Calculated properties

Compound  Symmetry  Case  Theory  Remark  Result
low-density a-InGaZnO4 model with ρ = 5.53 g·cm⁻³  -  In atom (bonded to 5 O; 3.20 Å from the defect) at interstitial H (charge -1; as H on metal; nearest metals Ga at 1.6 Å, Zn at 2.0 Å, Ga at 2.6 Å, Zn at 3.1 Å and In at 3.2 Å)  LAK on r²SCAN geometries  such values missed their lab check, which had only other elements; a learned potential made the glass; usually not the lowest form at this charge  quadrupole coupling C_Q of ¹¹⁵In -212 MHz
Al/Sc-terminated Al3Sc(111) with adsorbed Al(C2H5)3Br  -  -  rev-vdW-DF2  -  shortest bond from adsorbate Br to surface Sc 2.78 Å; shortest bond from adsorbate Br to surface Al 2.80 Å; shortest bond from adsorbate C to surface Sc 2.75 Å; Al-Br bond length within the adsorbate 2.83 Å; longest Al-C bond length within the adsorbate 2.02 Å; C-C bond length within the adsorbate 1.54 Å
gaseous NbH  -  name: niobium monohydride  B2GP-PLYP-D3(BJ)//ωB97X-D3(BJ)  not checked against measurements  vertical ionization energy 6.99 eV; adiabatic ionization energy 6.98 eV
the aqueous cleavage of the Si-N bond of SiF3-NHSiH3 (a cluster model of silicon nitride) by F⁻  -  1 further explicit water, etchant at 1 mol/L, associative path  ωB97M-V/SMD//B3LYP-D4  this method missed its lab check; with so few waters the separated reactants lie too high, so the etchant seems too reactive  electronic energy of the product complex relative to the separated reactants -144.6 kJ/mol
hydroxylated α-Al2O3(0001) with a bridging OH density of 15.3 nm⁻²  -  band of the O-H stretch of OH bonded to two Al (the higher in wavenumber of 2 such; 7 modes per cell), in-plane cell area of 1.4 nm²  rev-vdW-DF2  -  mean length of the stretching bonds 0.968 Å
NF2Cl → NF2 + Cl (gas phase)  -  -  B2GP-PLYP-D3(BJ)//ωB97X-D3(BJ)  not checked against measurements  bond dissociation energy at 0 K 1.32 eV
an N dangling bond (backed by two Si) with added H near the interface of Si3N4 on Si(001)  -  0.7 Å into the Si from interface 1  HSE06  one site in one model  net spin moment (charge state 0) 0.00 μB
gaseous W(C6H6)2  -  name: bis(benzene)tungsten  B2GP-PLYP-D3(BJ)//ωB97X-D3(BJ)  not checked against measurements  vertical ionization energy 5.34 eV; adiabatic ionization energy 5.40 eV
an O vacancy near the interface of monoclinic HfO2(001) on amorphous SiO2  -  2.0 Å into the amorphous SiO2 from interface 1, at a site bonded to 2 Si  HSE06  one site in one model  net spin moment (charge state +2) 0.00 μB; shortest distance across the vacancy, Si-Si (charge state +2) 4.66 Å
amorphous In-Ga-Zn oxide (In:Ga:Zn = 1:2:1)  -  O atom (bonded to 1 In, 1 Ga and 2 Zn; 2.80 Å from the defect) at an O vacancy holding one H (charge -1; as H on metal; the missing O was bonded to 1 In, 1 Ga and 1 Zn; nearest metals In at 2.0 Å, Zn at 2.1 Å, Ga at 2.6 Å, Ga at 3.2 Å and Zn at 3.5 Å)  r2SCAN  not checked against measurements; a learned potential made the glass; metals trap two of the electrons, and in HSE06 such forms are almost never as stable as charge +1; includes a lasting rearrangement of the glass; without the cell's charged background, about 0.2 eV higher per unit of positive charge; with the core hole its sign may differ  initial-state O 1s binding-energy shift (relative to its element's mean in the defect-free film) -0.21 eV; initial-state O 1s binding-energy shift (relative to the same atom without the defect) -0.01 eV
4H-SiC  P63mc  H_i–C_Si pair, 4H polytype, charge 0, spin 1/2, on the hexagonal site of Si, about Cs symmetry, nucleus: C with 1 C at 1.57 Å and 3 Si at 1.91 to 2.00 Å, 1.57 Å from the atom with the most spin  HSE06  -  isotropic ¹³C hyperfine coupling a -22.1 MHz; axial ¹³C hyperfine coupling b (A∥ = a + 2b) -0.57 MHz; net spin on the atom (in its Voronoi cell) 0.001 electrons; net s spin on the atom (in its PAW sphere) -0.004 electrons; net p spin on the atom (in its PAW sphere) -0.015 electrons
formation of the MoBr⁺/Cl⁻ ion pair in electron collisions with free MoClBr molecules  -  -  PBE0-D3(BJ)//ωB97X-D3(BJ)  not checked against measurements  thermochemical threshold energy at 0 K 8.43 eV